{"formula": "Zn7Fe", "sg": "Fm-3m", "case": "(211) surface plane", "xc": "r²SCAN", "γ_surf [J m-2]": 1.09}
{"formula": "BaAgP3", "sg": "R-3m", "case": "(21-31) surface", "xc": "LDA", "remark": "perhaps lowered by a distortion", "γ_surf [J m-2]": 0.45}
{"formula": "Pb4O7", "sg": "Fd-3m", "xc": "r²SCAN", "formation energy per atom [eV/atom]": -0.93}
{"formula": "Ni2O3", "sg": "C2/m", "lab value": "Ni2O3 (phase not stated): formation enthalpy -489.5 kJ/mol", "xc": "r2SCAN+U", "formation energy per atom [eV/atom]": -0.90}
{"formula": "ScAsS", "sg": "P3m1", "case": "(0001) surface", "xc": "r²SCAN", "γ_surf [J m-2]": 0.04}
{"formula": "Sr2K5O2", "sg": "P4/mmm", "xc": "BEEF-vdW", "formation energy per atom [eV/atom]": -1.19}
{"formula": "Sc2Ba2O5", "sg": "Pbam", "xc": "first-order quasi-harmonic phonons in HSE06 (with r2SCAN's k-mesh correction)", "vibrationally corrected HSE06 volume V at T = 300 K [Å^3/atom]": 15.79, "fraction of the positive expansion contribution compensated by NTE modes (mode Grüneisen parameter γi < 0) at 300 K, calculated with HSE06 [%]": 0.00}
{"formula": "TaVO4", "sg": "I41md", "xc": "r2SCAN+U+rVV10", "calculated bandgap [eV]": 1.23}
{"formula": "Lu6RhN4", "sg": "I4/mmm", "case": "(114) surface", "xc": "r²SCAN", "work function φ [eV]": 2.55}
{"formula": "Hf2Te3", "sg": "R3m", "xc": "r2SCAN+rVV10", "total magnetic moment per atom [μB/atom]": 0.00}
{"formula": "wurtzite gallium antimonide", "case": "gap: G0W0, wavelength: 365, period: 100, width: 30, height: 150", "xc": "r2SCAN with the gap of G0W0@r2SCAN, with independent particles", "n (film, λ = 365 nm)": 4.55, "k_film(365 nm)": 2.83}
{"formula": "FeMnB6", "sg": "P-6m2", "xc": "r²SCAN", "cell volume per atom [Å^3/atom]": 7.4}
{"formula": "Pt2Ag4Zn", "sg": "I4/mmm", "xc": "r²SCAN", "vF (rms) [10⁵ m/s]": 11.37, "plasma frequency along the a axis [eV]": 7.72, "unscreened plasma frequency along b [eV]": 7.72, "c-axis plasma frequency [eV]": 7.44}
{"formula": "Re2TaTi", "sg": "R-3m", "case": "(10-11) surface plane", "xc": "r²SCAN", "γ_surf [J m-2]": 3.55}
{"formula": "ScZr2B4C", "sg": "R-3m", "xc": "r²SCAN", "modulus of elasticity in shear [GPa]": 204, "Young's modulus (Y) [GPa]": 466}
{"formula": "BaAgCrTeO6", "sg": "F-43m", "xc": "r²SCAN", "formation energy per atom [eV/atom]": -1.68}
{"formula": "V2Mn2BaO8", "sg": "R-3", "xc": "r2SCAN+U", "maximum on-site magnetic moment [μB]": 4.16, "net magnetization [T]": 0.00, "E(lowest non-FM order) − E(FM) [meV per magnetic atom]": -56}
{"formula": "TiLuN2", "sg": "P4/nmm", "xc": "r2SCAN+rVV10", "total magnetic moment per atom [μB/atom]": 0.00}
{"formula": "Bi2MgCs4", "sg": "R-3m", "xc": "r²SCAN", "total magnetic moment per atom [μB/atom]": 0.00}
{"formula": "AgAuGaAlTe4", "sg": "I-4", "case": "temperature: 300", "xc": "r2SCAN+rVV10", "c-axis lattice thermal conductivity at 300 K from the Boltzmann transport equation with r2SCAN [W m⁻¹ K⁻¹]": 0.40}
{"formula": "spinel magnesium cobaltite", "case": "temperature: 300, grain: 1000", "xc": "Boltzmann equation in r2SCAN", "average lattice thermal conductivity at 300 K from the Boltzmann transport equation with r2SCAN [W m⁻¹ K⁻¹]": 64.24, "smallest principal value of the lattice thermal conductivity tensor at 300 K from the Boltzmann transport equation with r²SCAN [W m⁻¹ K⁻¹]": 64.24, "anisotropy factor κ_lat(max)/κ_lat(min) at T = 300 K from the BTE with the r2SCAN meta-GGA": 1.00, "mean relative phonon linewidth at 300 K (BTE, r2SCAN) [%]": 0.39, "fractional contribution of intermode tunnelling to κph at T = 300 K from the phonon Boltzmann equation in r2SCAN [%]": 1.68, "direction-averaged κL (r2SCAN, phonon BTE, 300 K, grain size 1000 nm) [W m⁻¹ K⁻¹]": 47.73}
{"formula": "AlSbTe", "sg": "Pnma", "case": "temperature: 600, bands: hse06, carriers: electrons, doping: 19", "xc": "perturbation theory (r2SCAN)", "electronic relative permittivity εel provided to AMSET": 9.5}
{"formula": "Sc4BaO6", "sg": "Cmcm", "xc": "r²SCAN", "B0 [GPa]": 152}
{"formula": "Cu5Cs3O4", "sg": "P21", "xc": "Boltzmann equation in r2SCAN+U", "wave-like tunneling fraction of the lattice thermal conductivity at 300 K from the Boltzmann transport equation with r2SCAN+U [%]": 39.79, "κL,max/κL,min at 300 K from the r²SCAN+U phonon BTE": 1.57, "r2SCAN+U BTE phonon thermal conductivity κph in the direction of poorest heat conduction at 300 K [W m⁻¹ K⁻¹]": 0.34, "mean phonon Γ/ω at 300 K (r2SCAN+U BTE) [%]": 4.53, "mean phonon thermal conductivity κph at 300 K calculated using r2SCAN with a Hubbard U correction [W m⁻¹ K⁻¹]": 0.45}